First-principles data

| Formula | Space group | System | Method | Result |
|---|---|---|---|---|
| NbTaYLaO8 | P2 | (001)-plane biaxial strain: +1.5% | DFT (PBEsol) | lattice parameter along the a axis 5.266 Å; b 5.631 Å; lattice parameter c 5.314 Å; crystallographic density Dx 6.683 g/cc; mean nearest-neighbor separation 1.991 Å; minimum first-shell distance around La 2.383 Å |
| Fe2RuScO6 | R3 | - | DFT (PBEsol) | largest on-site spin moment 3.510 Bohr magnetons |